Calculated properties

O/W(110) (2×1), 0.5 ML in threefold hollow sites, band of the antisymmetric N-C stretch of CH3 bonded to N (mixed with the rock of CH3 bonded to N; one mode per cell) at the reacting site after the step SiMe3(NMe2) → SiMe3* + NMe2*, 1.1 nm² cell / DFT-PBEsol (remark: the product may have lower forms) / bond length averaged over the stretching bonds: 1.462 Å
hydroxylated α-Al2O3(0001), with 15.3 bridging OH per nm², band of the O-H stretch of weakly hydrogen-bonded OH bonded to two Al and Hf (2 modes per cell) at the reacting site before the step O-H* + (O)2HfCl2* → (O)3HfCl* + HCl (earlier: HfCl4 binds at O-H and loses Cl as HCl, then the grafted group loses Cl as HCl to another O-H), 1.4 nm² cell / rev-vdW-DF2 / bond length averaged over the stretching bonds: 0.981 Å
a-Si3N4 with 4.3 NH2 sites/nm² and 4.3 NH sites/nm², band of the Si-N stretch of NH bonded to Hf and Si (one mode per cell) at the reacting site after the step N-H* + Hf(NMe2)4 → N-Hf(NMe2)3* + HNMe2, 1.2 nm² cell / r2SCAN+rVV10 (remark: one small patch, and a learned potential made the glass; the product may have lower forms) / bond length averaged over the stretching bonds: 1.710 Å / Cartesian interatomic force constant along the bond: 19.6 eV/Å² / contribution of the assigned motion to the band: 68 %
bare Ru(0001) surface, band of the C-H stretch of CH3 bonded to Al and Ru (one mode per cell) at the reacting site after the step AlMe3 → AlMe2* + Me*, 1.0 nm² cell / rev-vdW-DF2 (remark: the product may have lower forms) / bond length averaged over the stretching bonds: 1.109 Å